| crystal | symmetry | method | remark | result | experiment |
|---|---|---|---|---|---|
| orthorhombic MoTaHf | Imma | r2SCAN | - | mean interband ε2 from 800 to 2500 nm 41 | - |
| FeV3Sb2(PO4)6 | P1 | HSE06 | - | sizes of the largest moments within atomic spheres (Fe) 3.97 μB; sizes of the largest moments within atomic spheres (V) 1.56 μB; sizes of the largest moments within atomic spheres (O) 0.11 μB | - |
| orthorhombic CuBa2Ge2Si | Fmmm | r2SCAN | - | states at the Fermi level per eV per atom of its element (Ba 5d) 0.18; states at the Fermi level per eV per atom of its element (Cu 3d) 0.029; states at the Fermi level per eV per atom of its element (Ge 4s) 0.003; states at the Fermi level per eV per atom of its element (Ge 4p) 0.18; states at the Fermi level per eV per atom of its element (Si 3p) 0.085 | - |
| monoclinic Bi4In2CaBa2 | C2/m | r2SCAN+rVV10 | - | unscreened plasma energy of free electrons 3.10 eV; least unscreened plasma energy over polarisations 0.86 eV; lowest plasmon 10.78 eV; sunlight absorbed by an opaque piece 55 %; daylight through a 10 nm film 29 %; width of hyperbolic range 0.43 eV | - |
| triclinic MoO3·H2O | P-1 | r2SCAN+rVV10 shifted to the HSE06 gap | - | onset of direct absorption at 1 per μm 4.76 eV; computed onset above band gap 0.09 eV; onset of direct absorption at 10 per μm 5.13 eV; direct absorption at 589 nm 0.00 per μm; efficiency of an ideal solar cell 0.5 μm thick by direct absorption 0.0 % | - |
| trigonal UTlKI6 | P-31c | r2SCAN+U | - | field gradient Vzz (I) 14.5 ×10²¹ V/m²; field gradient's asymmetry (I) 0.76; quadrupole coupling size (I) 241 MHz; highest NQR line (I) 66.3 MHz | - |
| rhombohedral NbFeMg2O6 | R3 | r2SCAN+U | - | elastic constant (C15) 1.5 GPa | - |
| tetragonal SnCuV2 | P4/mmm | r2SCAN | metallic, and in good metals electrons carry most of the heat | bulk over shear modulus 2.83; longitudinal sound speed 4.79 km/s; transverse sound speed 2.34 km/s; mean sound speed 2.63 km/s; Debye temperature 316 K; minimum lattice thermal conductivity 0.86 W/(m K) | - |
| orthorhombic TlBe2Zr2 | Cmmm | r2SCAN | - | computed band gap with spin-orbit coupling 0.00 eV | - |
| Na3Ca2TaSe6 | C2/m | r2SCAN+rVV10 | - | hole mass (along a) 0.54 m_e; hole mass (along b) 0.63 m_e; hole mass (normal to the ab plane) 2.4 m_e | - |
| monoclinic ordered LiInTe0.5Se1.5 | C2 | HSE06 | - | computed band gap 2.40 eV | - |
| tetragonal PtPd6Sc | P4/mmm | r2SCAN | - | electrons per atom (filled shells, Sc 3d) 1.6; band centre from the Fermi level (filled shells, Sc 3d) -2.66 eV; electrons per atom (filled shells, Pd 4d) 9.3; band centre from the Fermi level (filled shells, Pd 4d) -2.64 eV; electrons per atom (filled shells, Pt 5d) 9.0; band centre from the Fermi level (filled shells, Pt 5d) -2.62 eV | - |
| tetragonal La4SiAs2 | I-42d | r2SCAN+rVV10 | - | states at the Fermi level 1.03 per eV per atom | - |
| orthorhombic PtMnBi2O8 | Cmmm | r2SCAN | - | field gradient Vzz (Bi) 8.36 ×10²¹ V/m²; field gradient's asymmetry (Bi) 0.10; quadrupole coupling size (Bi) 85.3 MHz; highest NQR line (Bi) 14.2 MHz; field gradient Vzz (Mn) 3.19 ×10²¹ V/m²; field gradient's asymmetry (Mn) 0.25 | - |
| tetragonal CeMnAs2O8 | I-4m2 | r2SCAN+U | - | hole mass (in the ab plane) 7.1 m_e; hole mass (along c) 15 m_e | - |
| Ca2Sc4As3O2 | I4/mmm | r2SCAN | - | interband ε2 (3 eV) 5.2; interband ε2 (5 eV) 7.9 | - |
| triclinic C15H14N3O2Pd | P-1 | r2SCAN+rVV10 | - | mean electron effective mass 10.00 electron masses | - |
| cubic La4P3 | I-43d | r2SCAN+rVV10 | - | plasma frequency 2.32 eV; rms Fermi velocity 2.26 ×10⁵ m/s; resistivity times mean free path 21.6 ×10⁻¹⁶ Ω m² | - |
| orthorhombic Pt5PdMg6 | Cmmm | r2SCAN | - | states at the Fermi level 0.20 per eV per atom | - |
| tetragonal Pd6MnMg2 | P42/mnm | r2SCAN | - | electrons per atom (filled shells, Mn 3d) 5.5; band centre from the Fermi level (filled shells, Mn 3d) -3.09 eV; electrons per atom (filled shells, Pd 4d) 9.5; band centre from the Fermi level (filled shells, Pd 4d) -2.74 eV | - |
| monoclinic Au4CuNi | C2/m | r2SCAN | - | sizes of spin moments (with spin-orbit coupling, Ni) 0.68 μB; net spin moment (with spin-orbit coupling) 0.68 μB per formula unit | - |
| Na3InS3 | C2/c | r2SCAN+rVV10 | - | electron density of states mass 0.31 m_e; effective density of conduction states at 300 K 4.4e+18 per cm³; distance to the next conduction band 0.97 eV; hole mass 2.5 m_e; hole density of states mass 2.7 m_e; effective density of valence states at 300 K 1.1e+20 per cm³ | - |
| monoclinic AgCa2Sb2 | C2/m | r2SCAN+rVV10 | - | wavelength (dip in reflectance) 480 nm; reflectance (dip in reflectance) 40 % | - |
| monoclinic Sn2AgCa8 | C2/m | r2SCAN | - | elastic constant (C46) 0.8 GPa | - |
| Au6Ge2Sb | C2/m | r2SCAN | - | bulk modulus 103 GPa | - |
| hexagonal EuGe3 | P63/mmc | r2SCAN | metallic, and in good metals electrons carry most of the heat | electronic thermal conductivity by Wiedemann Franz at 300 K (PBEsol) 20 W/(m K); bulk over shear modulus 2.02; longitudinal sound speed 3.42 km/s; transverse sound speed 1.87 km/s; mean sound speed 2.08 km/s; Debye temperature 222 K; minimum lattice thermal conductivity 0.51 W/(m K) | - |
| SnSO4 | Pnma | r2SCAN+rVV10 | - | shear modulus 16.4 GPa; Young's modulus 41.6 GPa; Poisson ratio 0.27; density 4.31 g/cm³; hydrostatic bulk modulus 26.5 GPa; universal anisotropy index 0.81 | density 4.15 g/cm³ (orthorhombic, 298 K) |
| C7H13NO2S2 | P21 | r2SCAN+rVV10 | - | elastic constant (C44) 9.4 GPa; elastic constant (C55) 10.1 GPa; elastic constant (C66) 6.7 GPa; elastic constant (C15) 2.9 GPa; elastic constant (C25) -5.3 GPa; elastic constant (C35) 3.4 GPa | - |
| tetragonal ZnPd7Ca2P3 | I-4m2 | r2SCAN | - | plasma frequency 3.14 eV; rms Fermi velocity 4.43 ×10⁵ m/s; resistivity times mean free path 23.7 ×10⁻¹⁶ Ω m²; lowest plasma frequency 1.19 eV; highest plasma frequency 3.76 eV; resistivity times mean free path along best axis 16.8 ×10⁻¹⁶ Ω m² | - |
| monoclinic VNbTe4 | P2/m | r2SCAN+rVV10 | - | mean Bader basin volume (Nb) 15.3 Å³; mean Bader basin volume (V) 11.6 Å³; mean Bader basin volume (Te) 34.3 Å³ | - |
| orthorhombic Hf4C2As | Cmcm | r2SCAN | - | permittivity at 633 nm (ε1) 0.82; permittivity at 633 nm (ε2) 15 | - |
| orthorhombic Mo4W3V | Pmmm | r2SCAN | - | mean Bader basin volume (V) 10.8 Å³; mean Bader basin volume (W) 16.6 Å³; mean Bader basin volume (Mo) 15.7 Å³ | - |